Q: What does HSE06 give for the beryllium–hydrogen complex (Be_Ga–Hᵢ) in β-Ga₂O₃ (charge +1, spin 1/2, on the Ga site with 4 O at a mean 1.84 Å, about C1 symmetry, nucleus: Be with 4 O at 1.58 to 1.79 Å, part of the defect, 1.73 Å from the atom with the most spin)?
A: The principal hyperfine value of Be-9, smallest in magnitude is 0.41 MHz, the intermediate-magnitude principal ⁹Be hyperfine value is 3.79 MHz and the ⁹Be hyperfine eigenvalue with the largest magnitude is 4.22 MHz.